DFT results

TPSS predicts that MoSi (space group P2_13) has a density of states within about 0.2 eV of the Fermi level of 0.670 states/eV per atom.

AM05 predicts that SrIr2In2 (space group I4/mmm) has a density of states within about 0.2 eV of the Fermi level of 0.459 states/eV per atom.

vdW-DF3-opt2 predicts that Ta2Nb7 (space group C2/m) (-2% (100) biaxial strain) has a density of states within about 0.2 eV of the Fermi level of 1.478 states/eV per atom.

optB88-vdW predicts that ScTiIr2 (space group Cmmm) has a density of states within about 0.2 eV of the Fermi level of 0.668 states/eV per atom and a mean Fermi velocity of 4.183 10⁵ m/s.

DFT (r2SCAN) gives TaNbCo6 (space group P4/mmm) a density of states within about 0.2 eV of the Fermi level of 0.706 states/eV per atom.

DFT (r2SCAN) gives ZrIrLiAl (space group F-43m) (lattice fixed to that of ZrIrCuAl) a density of states within about 0.2 eV of the Fermi level of 0.926 states/eV per atom and a mean Fermi velocity of 2.572 10⁵ m/s.

HISS+SOC gives Cu3Au-type Pt3Pb a density of states within about 0.2 eV of the Fermi level of 0.262 states/eV per atom and a mean Fermi velocity of 2.977 10⁵ m/s.

DFT (r2SCAN) gives YTaB4 (space group P6/mmm) a density of states within about 0.2 eV of the Fermi level of 0.145 states/eV per atom, a Drude plasma energy (mean over directions) of 4.668 eV, a Drude plasma energy (in the basal plane) of 5.063 eV, a Drude plasma energy (along c) of 3.754 eV, a resistivity times mean free path, ρλ (mean over directions) of 18.25 10⁻¹⁶ Ω m² and a resistivity times mean free path, ρλ (in the basal plane) of 15.59 10⁻¹⁶ Ω m².

AM05 gives Ca2MgPd2 (space group Immm) (+1.6% biaxial strain in the (001) plane) a density of states within about 0.2 eV of the Fermi level of 0.425 states/eV per atom.

r2SCAN+SOC predicts that LaRhAs (space group I41md) (-1.5% biaxial strain in the (001) plane) has a density of states within about 0.2 eV of the Fermi level of 0.502 states/eV per atom, an energy relative to the unstrained cell of 3.526 meV/atom and a mean in-plane stress, positive in tension of -1.657 GPa.

DFT (r2SCAN) predicts that Li2PtSb (space group F-43m) has a density of states within about 0.2 eV of the Fermi level of 0.292 states/eV per atom and a mean Fermi velocity of 8.543 10⁵ m/s.

OFR2 predicts that TaV3CN (space group Imm2) has a density of states within about 0.2 eV of the Fermi level of 0.764 states/eV per atom.

LDA+SOC gives V2TiSiC4 (space group P3m1) a density of states within about 0.2 eV of the Fermi level of 0.551 states/eV per atom.

hybrid DFT (HSE06) predicts that Ta2PtGa3 (space group R-3m) (lattice fixed to that of Ta2PtCu3) has a density of states within about 0.2 eV of the Fermi level of 0.270 states/eV per atom.

DFT-PBEsol gives Hf2Ti2CN3 (space group P-3m1) a density of states within about 0.2 eV of the Fermi level of 0.298 states/eV per atom, a shear modulus (Hill average) of 149.3 GPa, a Young's modulus (Hill average) of 377.6 GPa, an elastic constant C11 of 518.4 GPa, an elastic constant C12 of 160.4 GPa and an elastic constant C13 of 108.3 GPa.

rev-vdW-DF2 gives LaZrN2 (space group R-3m) a density of states within about 0.2 eV of the Fermi level of 0.266 states/eV per atom and a mean Fermi velocity of 7.398 10⁵ m/s.

WC predicts that Mo2Ru4AgAl (space group R-3m) has a density of states within about 0.2 eV of the Fermi level of 0.354 states/eV per atom.

SG4 predicts that TiAuZnSi (space group Pmmm) has a density of states within about 0.2 eV of the Fermi level of 0.394 states/eV per atom and a mean Fermi velocity of 5.131 10⁵ m/s.

rMS-RPBEl predicts that SrMg2Y (space group Fm-3m) has a density of states within about 0.2 eV of the Fermi level of 0.951 states/eV per atom and a mean Fermi velocity of 3.944 10⁵ m/s.

DFT-PBEsol predicts that SrCu2Al3 (space group P6/mmm) has a density of states within about 0.2 eV of the Fermi level of 0.314 states/eV per atom, a shear modulus (Hill average) of 58.53 GPa, a Young's modulus (Hill average) of 142.2 GPa, an elastic constant C11 of 146.0 GPa, an elastic constant C12 of 44.07 GPa and an elastic constant C13 of 48.82 GPa.

DFT (r2SCAN) predicts that Nb3Ti2Mo (space group Amm2) (lattice fixed to that of Nb3W2Mo) has a density of states within about 0.2 eV of the Fermi level of 1.510 states/eV per atom, a Drude plasma energy (mean over directions) of 5.276 eV and a resistivity times mean free path, ρλ (mean over directions) of 6.326 10⁻¹⁶ Ω m².

mBEEF predicts that VIr3 (space group P63/mmc) (remark: doubtful) has a density of states within about 0.2 eV of the Fermi level of 0.335 states/eV per atom.

HSE12 gives TaNb2Cr2Mo (space group Cmmm) a density of states within about 0.2 eV of the Fermi level of 0.541 states/eV per atom.

DFT (r2SCAN) predicts that SrLuZn2Ga2 (space group P-3m1) has a density of states within about 0.2 eV of the Fermi level of 0.368 states/eV per atom, a Drude plasma energy (mean over directions) of 4.164 eV, a Drude plasma energy (in the basal plane) of 4.484 eV, a Drude plasma energy (along c) of 3.435 eV, a resistivity times mean free path, ρλ (mean over directions) of 18.72 10⁻¹⁶ Ω m² and a resistivity times mean free path, ρλ (in the basal plane) of 16.44 10⁻¹⁶ Ω m².